Computed values

| Formula | Symmetry | Theory | Width of the hyperbolic frequency range [eV] | Average interband dielectric loss factor ε″ over the 800–2500 nm band |
|---|---|---|---|---|
| Mg$_3$Ag$_4$In$_2$Ga$_2$ | P-3m1, trigonal | r²SCAN | 0.00 | 48 |
| LaRhAl$_5$ | P4/mmm, tetragonal | r²SCAN | 0.00 | 24 |
| La$_2$Mg$_4$IrPt | Amm2, orthorhombic | r²SCAN | 0.00 | 33 |
| IrAuSn$_4$ | P4/mmm, tetragonal | r²SCAN | 0.00 | 35 |
| Y2Cu3Si | Fmmm | r²SCAN | 0.00 | 42 |
| Sc$_6$IrAl$_5$ | Cmmm, orthorhombic | r²SCAN | 0.00 | 33 |
| Ti$_4$Ta$_4$Mo$_3$ | C2/m, monoclinic | r²SCAN | 0.00 | 56 |
| MgGaSnS$_4$ | Imma, orthorhombic | r²SCAN | 0.33 | 0.95 |
| Ta2Nb6Mo | P-1 | r²SCAN | 0.00 | 21 |
| YVFe2 | P4/mmm | r²SCAN | 0.00 | 38 |
| Ca$_2$Ag$_2$Zn$_{15}$ | R-3m, rhombohedral | r²SCAN | 0.00 | 56 |
| LaGa$_3$ | P6$_3$/mmc, hexagonal | r²SCAN | 0.00 | 42 |